DFT results

crystal  space group  system  functional  remark  result
La5Cu4Al  P4/mmm  -  r2SCAN+SOC  doubtful  mean density of states in a window of roughly ±0.2 eV centred on E_F 0.676 states/eV per atom
WAu7  Fm-3m, No. 225  -  PBEsol+SOC  -  mean density of states in a window of roughly ±0.2 eV centred on E_F 0.999 states/eV per atom
RuCo2NiAl2  P3m1  at 7.5 GPa  r2SCAN  -  mean density of states in a window of roughly ±0.2 eV centred on E_F 0.564 states/eV per atom; spin polarization P close to the Fermi level -31.65 %; largest local magnetic moment (spin contribution) 1.164 μB
BaPt3Cu2  P6/mmm  +2.4% uniaxial strain along [0001], other dimensions held  LDA  -  mean density of states in a window of roughly ±0.2 eV centred on E_F 0.454 states/eV per atom; energy relative to the unstrained structure 7.438 meV atom⁻¹; uniaxial stress (tension positive) 5.942 GPa
Lu3PBi2  P-3m1, No. 164  under biaxial strain of -1.5% in the (0001) plane  revTPSS  -  mean density of states in a window of roughly ±0.2 eV centred on E_F 0.242 states/eV per atom
Hf3WCo2Ge3  Amm2, No. 38  -  r2SCAN  -  mean density of states in a window of roughly ±0.2 eV centred on E_F 0.504 states/eV per atom
MnCo7  P-6m2, No. 187  -  PBEsol  doubtful  mean density of states in a window of roughly ±0.2 eV centred on E_F 0.936 states/eV per atom; spin polarization P close to the Fermi level -35.56 %; shear modulus (VRH average) 128.9 GPa; modulus of elasticity (Hill average) 325.1 GPa; elastic constant C11 409.1 GPa; elastic constant C12 158.0 GPa
Ta2CSeTe  P3m1, No. 156  -  LDA (VWN)  -  mean density of states in a window of roughly ±0.2 eV centred on E_F 0.189 states/eV per atom
Y2Ag  P-62m, No. 189  pressure: 1 GPa  r2SCAN  -  mean density of states in a window of roughly ±0.2 eV centred on E_F 0.648 states/eV per atom
YRu2Cd3  P6/mmm, No. 191  -  HSE06  -  mean density of states in a window of roughly ±0.2 eV centred on E_F 0.784 states/eV per atom
MgBi2N  P6_3/mmc, No. 194  -  r2SCAN  doubtful  mean density of states in a window of roughly ±0.2 eV centred on E_F 0.381 states/eV per atom
zirconium disilicide (ZrSi2)  Cmcm, No. 63  pressure: 10 GPa  PBEsol  -  mean density of states in a window of roughly ±0.2 eV centred on E_F 0.192 states/eV per atom
Sc3Ni2Zn  P4/mmm, No. 123  -  LDA (VWN)+SOC  -  mean density of states in a window of roughly ±0.2 eV centred on E_F 0.697 states/eV per atom
rock-salt gallium arsenide  -  -  SG4  -  mean density of states in a window of roughly ±0.2 eV centred on E_F 0.526 states/eV per atom; mean magnitude of the group velocity on the Fermi surface 9.643 10⁵ m/s
CoFe2Ni5  Cmmm  -  LDA  -  mean density of states in a window of roughly ±0.2 eV centred on E_F 0.914 states/eV per atom; spin polarization P close to the Fermi level -60.26 %; largest local magnetic moment (spin contribution) 2.704 μB
Co2CuAl4  I4/mmm  -  OFR2  -  mean density of states in a window of roughly ±0.2 eV centred on E_F 0.720 states/eV per atom
Ti2VNi3  R-3m, No. 166  -1% uniaxial strain parallel to [1-100]  vdW-DF2  -  mean density of states in a window of roughly ±0.2 eV centred on E_F 1.402 states/eV per atom
Sc2Zr3Co2  C2/m  at 6 GPa  HSE06  -  mean density of states in a window of roughly ±0.2 eV centred on E_F 0.800 states/eV per atom
TaMoAuAl5  Pmm2, No. 25  under biaxial strain of -0.5% in the (100) plane  r2SCAN+SOC  -  mean density of states in a window of roughly ±0.2 eV centred on E_F 0.290 states/eV per atom
Ba2IrO4  I4/mmm, No. 139  same cell size and shape as Sr2IrO4  HSE06  doubtful: the cells may be in different spin or electronic states, so their differences needn't come from the stated change  mean density of states in a window of roughly ±0.2 eV centred on E_F 0.331 states/eV per atom; shear modulus (VRH average) 42.05 GPa; modulus of elasticity (Hill average) 118.5 GPa; elastic constant C11 276.8 GPa; elastic constant C12 260.9 GPa
IrRh6In  P4/mmm, No. 123  -  TM  doubtful: the average over energy may be far from the value at the Fermi level itself, and can even change the other way  mean density of states in a window of roughly ±0.2 eV centred on E_F 0.878 states/eV per atom
TaMnAl2  P4/mmm  -  LDA  -  mean density of states in a window of roughly ±0.2 eV centred on E_F 0.592 states/eV per atom; spin polarization P close to the Fermi level -50.83 %; largest local magnetic moment (spin contribution) 1.772 μB
CrZn  P4/mmm, No. 123  -  PBEsol  not the ground state; doubtful  mean density of states in a window of roughly ±0.2 eV centred on E_F 0.740 states/eV per atom; mean magnitude of the group velocity on the Fermi surface 3.476 10⁵ m/s
YTi2Co3  P4/mmm  on the lattice of YHf2Co3  PBEsol  doubtful  mean density of states in a window of roughly ±0.2 eV centred on E_F 0.879 states/eV per atom; magnetocrystalline anisotropy energy (MAE, easy axis positive) -0.031 meV atom⁻¹; orbital magnetic moment of the most magnetic element 0.040 μB